Calculated properties

| Crystal | Space group | Case | Theory | Remark | Result |
|---|---|---|---|---|---|
| non-crystalline In–Ga–Zn oxide with [In]:[Ga]:[Zn] = 3:2:1 | - | Ga atom (with a share of the trapped electrons; neighbours O at 1.86, 1.89 and 1.92 Å; nearest metal In at 2.62 Å; 2.09 Å from the defect) at an O vacancy holding one H (charge -1; as H on metal; the missing O was bonded to 2 In, 1 Ga and 1 Zn; nearest metals Ga at 2.1 Å, In at 2.1 Å, Zn at 2.5 Å, In at 2.5 Å and In at 3.6 Å) | HSE06 ΔSCF on r2SCAN geometries | not checked against measurements; a learned potential made the glass; metals trap two of the electrons, and in HSE06 such forms are almost never as stable as charge +1; includes a lasting rearrangement of the glass; without the cell's charged background, about 0.2 eV higher per unit of positive charge | ΔE_B(Ga 2p) with respect to the pristine-film Ga average -0.21 eV |
| a-Ga-Zn-O (cation ratio Ga:Zn = 5:1) | - | Ga atom (with a share of the trapped electrons; neighbours O at 1.91, 1.92 and 1.98 Å; nearest metal Ga at 2.60 Å; 1.38 Å from the defect) at an O vacancy (charge 0; the missing O was bonded to 3 Ga; nearest metals Ga at 1.4 Å, Ga at 1.6 Å, Ga at 2.0 Å, Ga at 2.8 Å and Zn at 3.1 Å) | HSE06 ΔSCF on r2SCAN geometries | not checked against measurements; a learned potential made the glass | ΔE_B(Ga 2p) with respect to the pristine-film Ga average -0.62 eV |
| amorphous In-Ga oxide (In:Ga = 1:2) | - | Ga atom (neighbours O at 1.87, 1.92, 1.98 and 2.13 Å; H at 1.63 Å; nearest metal Ga at 3.11 Å; 1.63 Å from the defect) at interstitial H (charge -1; as H on metal; nearest metals Ga at 1.6 Å, Ga at 2.0 Å, Ga at 2.9 Å, Ga at 3.0 Å and In at 3.1 Å) | HSE06 ΔSCF on r2SCAN geometries | not checked against measurements; a learned potential made the glass; usually not the lowest form at this charge; without the cell's charged background, about 0.2 eV higher per unit of positive charge | ΔE_B(Ga 2p) with respect to the pristine-film Ga average -0.45 eV |
| amorphous Ga-Zn oxide (Ga:Zn = 1:2) | - | Ga atom (neighbours O at 1.83, 1.84, 1.87 and 1.89 Å; nearest metal Zn at 3.08 Å; 1.97 Å from the defect) at an O vacancy (charge +2; the missing O was bonded to 1 Ga and 2 Zn; nearest metals Zn at 2.0 Å, Ga at 2.0 Å, Zn at 2.2 Å, Ga at 3.2 Å and Zn at 3.2 Å) | HSE06 ΔSCF on r2SCAN geometries | not checked against measurements; a learned potential made the glass; includes a lasting rearrangement of the glass; without the cell's charged background, about 0.2 eV higher per unit of positive charge | ΔE_B(Ga 2p) with respect to the pristine-film Ga average 0.33 eV |
| a-In-Ga-O (cation ratio In:Ga = 1:1) | - | Ga atom (with a share of the trapped electrons; neighbours O at 1.90, 1.90 and 1.97 Å; nearest metal In at 2.71 Å; 1.44 Å from the defect) at an O vacancy with one H 2.1 Å away (charge -1; as H on metal; the missing O was bonded to 1 In and 2 Ga; the metals nearest to the vacant site are Ga at 1.4 Å, In at 1.7 Å, Ga at 2.5 Å, Ga at 3.4 Å and Ga at 3.4 Å) | r2SCAN ΔSCF | not checked against measurements; a learned potential made the glass; the structure isn't a minimum in HSE06; metals trap two of the electrons, and in HSE06 such forms are almost never as stable as charge +1; without the cell's charged background, about 0.2 eV higher per unit of positive charge | ΔE_B(Ga 2p) with respect to the pristine-film Ga average -0.44 eV |
| coherently strained Al0.25Ga0.75N on GaN(0001) | - | Ga atom (bonded to 4 N at 1.93 to 1.96 Å; 2.4 Å from the defect's centre; 3.5 Å into the GaN from the interface at the Ga face (0001) of GaN) at interstitial H (charge +1; 5.0 Å into the GaN from the interface at the Ga face (0001) of GaN) in a stack | r2SCAN ΔSCF on HSE06 geometries | atoms' shifts narrowly missed their lab check; one small model of the interface; the alloy is an ordered stand-in | Ga 2p XPS peak shift towards higher binding energy from the mean peak position inside defect-free GaN 0.42 eV |
| hafnium zirconate (HfZrO4) | Pc | Ga atom occupying a Hf lattice site adjacent to a Ga atom occupying a Hf lattice site, polar orthorhombic phase, Hf and Zr in alternate (001) planes, charge -2, atom: Ga with 6 O at 1.94 to 2.28 Å, part of the defect | r2SCAN ΔSCF | such values missed their lab check, which had only other elements | Ga 2p core-level shift with respect to Ga_Hf in the -1 charge state -0.19 eV; Ga 2p BE shift due to initial-state effects, relative to the Ga-on-Hf defect at q = -1 -0.19 eV; core-hole screening contribution to the Ga 2p binding-energy shift with respect to substitutional Ga_Hf with charge -1 0.00 eV |
| amorphous Ga2O3 | - | Ga atom (with a share of the trapped electrons; neighbours O at 1.90, 1.94 and 2.01 Å; H at 2.07 Å; nearest metal Ga at 2.49 Å; 1.44 Å from the defect) at an O vacancy holding one H (charge -1; as H on metal; the missing O was bonded to 3 Ga; nearest metals Ga at 1.4 Å, Ga at 1.7 Å, Ga at 2.1 Å, Ga at 3.1 Å and Ga at 3.5 Å) | HSE06 ΔSCF on r2SCAN geometries | not checked against measurements; a learned potential made the glass; metals trap two of the electrons; without the cell's charged background, about 0.2 eV higher per unit of positive charge | ΔE_B(Ga 2p) with respect to the pristine-film Ga average -0.85 eV |